Crystal & Symmetry & Case & Theory & Remark & Site energy referenced to the most favourable position at the step [eV] \\
\hline
cubic Cu & Fm-3m & S atom adsorption on the (111) surface, unreconstructed (557) slab with close-packed, square-faceted steps and 12.4 Å terraces, 1 S per 7.6 Å of step length, occupying a 3-fold hcp hollow at the step with 2 step-edge and 1 terrace Cu neighbors & DFT-PBEsol & not checked against measurements; on a coarse k-mesh; may be a saddle & 0.32 \\